Calculated properties

With GFN1-xTB (tight binding), we obtain for Ga2PAs [Pmn21] (on the lattice of In2PAs) a bulk modulus of 28 GPa. Calculations on Co2PAs [P-6m2] with PET-OMat-S (machine-learned potential) yield a bulk modulus of 179 GPa.